Simulation summary

Calculations on monoclinic Cd₆Se₃TeS₂ [Cm] with vdW-DF-C09 (remark: doubtful: it includes the strain energy of another functional's geometry) yield a formation energy referenced to the R3m phases of Cd₂SeTe and Cd₂SeS of -2.466 meV/atom.